With r²SCAN+rVV10, we obtain for tetragonal AgMg₂GeSe₄ (space group I-42m) a volume of 26.3 Å³/atom.
With r²SCAN, we obtain for rhombohedral LaSc₂Au₄Al (space group R-3m) a volume of 21.2 Å³/atom.
With r²SCAN+U, we obtain for ZnCoO(PO4) (space group P-1) a volume of 10.7 Å³/atom.
With r²SCAN, we obtain for CoAu4Zn5 (space group P4/mmm) a volume of 14.9 Å³/atom.
Calculations on tetragonal Cu₆TiNbSe₈ (space group P-42m) with r²SCAN yield a volume of 22.6 Å³/atom.
With r²SCAN, we obtain for Sr2CaF7 (space group C2/m) a volume of 14.1 Å³/atom.
With r²SCAN+rVV10, we obtain for monoclinic Na₂CeCu₂Te₄ (space group C2/m) a volume of 27.3 Å³/atom.
With r²SCAN+rVV10, we obtain for Tl2MnV2Te6 (space group C2/m) a volume of 29.6 Å³/atom.